Computed values

At the revPBE+D3(BJ) level, an isolated sheet of rhombohedral InSe in R3m (1 layer) shows an IP of 5.9 eV.

According to DFT-LDA, an isolated sheet of 1T-SnSSe (5 layers) (remark: doubtful) has an IP of 6.6 eV.

At the AM05 level, the (11-20) surface of trigonal In2NAs in P3m1 (7.7 Å film) shows an IP of 4.8 eV.

At the DFT (PBE) level, a sheet of Bi4Te3S3 shows an IP of 5.6 eV.